DFT results

| Formula | Space group | Theory | net magnetic moment μ [μB/atom] |
|---|---|---|---|
| Rb₄BaMn₃F₁₂ | Im-3m | r2SCAN+U | 0.00 |